Calculations on the reaction Ru(cymene)(tmm)* → Ru(cyclo[C(CH(CH3)2)CHCHC(CH2)CHCH])(tmm)* + H* on Ru(0001) precovered with 7.5 CO per nm² (1.59 nm² cell, cymene: p-cymene, tmm: trimethylenemethane) with optB88-vdW//rev-vdW-DF2 (remark: the same calculation in rev-vdW-DF2 missed its lab check on clean surfaces' barriers; any barrier to entering the layer is left out) yield an Ea,app (from the gas-phase reactant) of -1.02 eV.
With r²SCAN+rVV10//rev-vdW-DF2, we obtain for the dissociation of adsorbed H2O2 into 2 adsorbed OH on Mo(110) with 4.5 preadsorbed N(CH3)2 per nm² (surface cell area 1.12 nm²) (remark: the same calculation in rev-vdW-DF2 missed its lab check on clean surfaces' barriers; the layer rearranges into a higher form than its reference, and a lower one may exist; any barrier to entering the layer is left out; only an estimate, as no saddle converged) an Ea,app (from the gas-phase reactant) of -0.40 eV.